| compound | symmetry | case | theory | remark | result |
|---|---|---|---|---|---|
| K2SmP2S7 | C2 | - | r²SCAN and r²SCAN+rVV10 | signs depend on the cell's orientation | Pockels coefficient r43 -0.26 pm/V; Pockels coefficient r63 0.12 pm/V |
| wurtz-kesterite Cu2ZnSiS4 | - | - | r²SCAN | - | elastic modulus c46 0.1 GPa |
| Hf7ZrO16 | P1 | - | r²SCAN | - | frequency of the strongest Raman-active phonon 376 cm^-1; % of total integrated Raman intensity in the dominant peak 10; Raman scattering efficiency of the most intense mode 53 ×10⁻⁹ per cm per sr; sum of the scattering efficiencies of all Raman lines 550 ×10⁻⁹ per cm per sr; average ion-clamped dielectric constant 4.74 |
| IrGe | Pnma | - | r²SCAN | - | S11 at 0 K 3.84 1/TPa; S22 at 0 K 11.6 1/TPa; S33 at 0 K 6.98 1/TPa; S12 at 0 K -2.90 1/TPa; S13 at 0 K -0.24 1/TPa; S23 at 0 K -5.22 1/TPa |
| NiPS4 | P-1 | - | r²SCAN+rVV10 | - | maximum phonon frequency 629 cm^-1; highest Γ-point LO phonon wavenumber 629 cm^-1; phonon band center 266 cm^-1; θD (from mean phonon frequency) 511 K; largest gap in the phonon spectrum 100 cm^-1; zero-point energy correction 49.5 meV per atom |
| MnScIrO6 | P-31c | at 600 K | r²SCAN+U | - | phonon frequency below which 50% of the heat is carried 85 cm^-1; phonon frequency below which 90% of the heat is carried 247 cm^-1 |
| Ag2GaAlSe4 | I-4 | - | r²SCAN and r²SCAN+rVV10 | signs depend on the cell's orientation | clamped-ion electro-optic coefficient r41 -2.15 pm/V; clamped-ion electro-optic coefficient r63 -2.06 pm/V; clamped-ion electro-optic coefficient r13 0.68 pm/V; clamped-ion electro-optic coefficient r51 0.71 pm/V |
| Nb5Si3 | I4/mcm | T/K = 300 | r²SCAN | metallic, and in good metals electrons carry most of the heat; the lattice part leaves out scattering by electrons, so may be too high | electronic thermal conductivity κe at 300 K estimated using the Wiedemann-Franz law 29 W/(m·K); lattice thermal conductivity (kL) 13 W/(m·K); isotope-pure lattice thermal conductivity (LTC) 13 W/(m·K); lattice thermal conductivity at a grain size of 100 nm 7.5 W/(m·K); thermal diffusivity of the lattice 5.6 mm²/s; CV/V 2.30 MJ/(m³ K); heat-capacity-weighted mean anharmonic linewidth relative to frequency (%) 0.63 |